Calculated properties

La2O2(SO4) [C2/c], hydrogen in an interstitial position (H_i), in the growth that favours it most
functional: r2SCAN with HSE06 band edges
energy of formation for net charge +1 with the electron chemical potential at the VBM: -1.93 eV
energy of formation for net charge -1 with the electron chemical potential at the VBM: 6.71 eV

BiInS3 [P21/m], erbium dopant on a bismuth site (ErBi), in the growth that favours it most
functional: r2SCAN+rVV10 with HSE06 band edges
remark: further charges may be stable
energy of formation for net charge +2 with the electron chemical potential at the VBM: -0.11 eV
energy of formation for net charge 0 with the electron chemical potential at the VBM: 0.17 eV

InGa3O6 [P-1], Dy on In's site, in the growth that favours it most
functional: r2SCAN with HSE06 band edges
energy of formation for net charge +1 with the electron chemical potential at the VBM: 0.09 eV
energy of formation for net charge 0 with the electron chemical potential at the VBM: 0.85 eV

CdInPS [R3m], O on P's site, in the growth that favours it most
functional: r2SCAN+rVV10 with HSE06 band edges
energy of formation for net charge +1 with the electron chemical potential at the VBM: 0.52 eV
energy of formation for net charge 0 with the electron chemical potential at the VBM: 1.90 eV
energy of formation for net charge -1 with the electron chemical potential at the VBM: 3.72 eV

Ag2GaBSe4 [I-4], silver vacancy (VAg), site 2c at 0 0.5 0.25, in the growth that favours it most
functional: r2SCAN with HSE06 band edges
energy of formation for net charge 0 with the electron chemical potential at the VBM: 0.76 eV
energy of formation for net charge -1 with the electron chemical potential at the VBM: 0.81 eV

hexagonal BN, nitrogen vacancy (VN), in the growth that favours it most
functional: r2SCAN+rVV10 with HSE06 band edges
energy of formation for net charge +1 with the electron chemical potential at the VBM: 2.06 eV
energy of formation for net charge 0 with the electron chemical potential at the VBM: 5.27 eV
energy of formation for net charge -1 with the electron chemical potential at the VBM: 9.55 eV

AgCd2AlO4 [I-42m], lithium dopant on a cadmium site (LiCd), in equilibrium with the phases into which the crystal would decompose
functional: r2SCAN with HSE06 band edges
remark: further charges may be stable
energy of formation for net charge 0 with the electron chemical potential at the VBM: 1.59 eV
energy of formation for net charge -1 with the electron chemical potential at the VBM: 2.45 eV

InAlN2 [Pmc21], nitrogen-on-aluminum antisite defect (NAl), in equilibrium with the phases into which the crystal would decompose
functional: r2SCAN with HSE06 band edges
energy of formation for net charge +1 with the electron chemical potential at the VBM: 4.88 eV
energy of formation for net charge 0 with the electron chemical potential at the VBM: 6.36 eV
energy of formation for net charge -1 with the electron chemical potential at the VBM: 9.02 eV
energy of formation for net charge -2 with the electron chemical potential at the VBM: 11.23 eV

AgBSe2 [I-42d], arsenic dopant on a selenium site (AsSe), in the growth that favours it most
functional: r2SCAN with HSE06 band edges
energy of formation for net charge +1 with the electron chemical potential at the VBM: 1.47 eV
energy of formation for net charge 0 with the electron chemical potential at the VBM: 1.35 eV
energy of formation for net charge -1 with the electron chemical potential at the VBM: 2.30 eV

Cu2O [Pn-3m], manganese dopant on a copper site (MnCu), in the growth that favours it most
functional: r2SCAN with HSE06 band edges
remark: further charges may be stable
energy of formation for net charge 0 with the electron chemical potential at the VBM: 2.55 eV

coesite (SiO2), phosphorus dopant on a silicon site (PSi), site 8f at 0.22 0.41 0.46, in the growth that favours it most
functional: r2SCAN with HSE06 band edges
energy of formation for net charge +1 with the electron chemical potential at the VBM: -3.43 eV
energy of formation for net charge 0 with the electron chemical potential at the VBM: 2.87 eV
energy of formation for net charge -1 with the electron chemical potential at the VBM: 8.52 eV

SrGaTaO5 [C2/c], gallium vacancy (VGa), in the growth that favours it most
functional: r2SCAN with HSE06 band edges
remark: further charges may be stable
energy of formation for net charge -3 with the electron chemical potential at the VBM: 10.32 eV

RhPSe [P213], phosphorus vacancy (VP), in the growth that favours it most
functional: r2SCAN with HSE06 band edges
remark: further charges may be stable
energy of formation for net charge +1 with the electron chemical potential at the VBM: 1.48 eV
energy of formation for net charge 0 with the electron chemical potential at the VBM: 2.33 eV
energy of formation for net charge -2 with the electron chemical potential at the VBM: 4.98 eV

Hg2(AsO4)F [C2/c], fluorine-on-oxygen antisite defect (FO), site 8f at 0.09 0.06 0.14, in equilibrium with the phases into which the crystal would decompose
functional: r2SCAN with HSE06 band edges
energy of formation for net charge +1 with the electron chemical potential at the VBM: -0.97 eV
energy of formation for net charge 0 with the electron chemical potential at the VBM: 1.20 eV
energy of formation for net charge -1 with the electron chemical potential at the VBM: 3.47 eV

CaIn2S4 [Cccm], S on In's site, in the growth that favours it most
functional: r2SCAN with HSE06 band edges
remark: further charges may be stable
energy of formation for net charge +1 with the electron chemical potential at the VBM: 0.64 eV
energy of formation for net charge 0 with the electron chemical potential at the VBM: 1.69 eV
energy of formation for net charge -1 with the electron chemical potential at the VBM: 2.95 eV

Ag6W3O8(TeO3)4 [C2/c], tellurium-on-silver antisite defect (TeAg), site 8f at 0.11 0.15 0.7, in equilibrium with the phases into which the crystal would decompose
functional: r2SCAN with HSE06 band edges
energy of formation for net charge +5 with the electron chemical potential at the VBM: -1.83 eV
energy of formation for net charge +3 with the electron chemical potential at the VBM: -2.48 eV
energy of formation for net charge +2 with the electron chemical potential at the VBM: -0.60 eV
energy of formation for net charge +1 with the electron chemical potential at the VBM: 0.80 eV
energy of formation for net charge 0 with the electron chemical potential at the VBM: 2.97 eV
energy of formation for net charge -1 with the electron chemical potential at the VBM: 4.89 eV